Q: What does GGA-PBEsol give for atomic carbon adsorbed on the (111) surface of iridium in Fm-3m (unreconstructed vicinal (332), close-packed B-type steps (triangular microfacet), terrace width 12.5 Å, one C per 8.1 Å of step length, C in an fcc site at the step, bound to 2 step-edge and 1 terrace Ir)?
A: The height relative to the unrelaxed step edge is 1.10 angstrom, the lateral distance from the unrelaxed step edge (positive towards the lower terrace) is -0.66 angstrom and the d_min(C-Ir) is 1.92 angstrom.